Simulation summary

According to DFT (r2SCAN), Co3Cu2Ga8 [No. 65] has a per-atom electron population of the occupied Co(3d) states of 8.0, an occupied Co 3d band centre relative to EF of -1.60 eV, a per-atom electron population of the occupied Cu(3d) states of 9.7, an occupied Cu 3d band centre relative to EF of -4.07 eV, a per-atom electron population of the occupied Ga(4s) states of 1.1 and an occupied Ga 4s band centre relative to EF of -6.92 eV.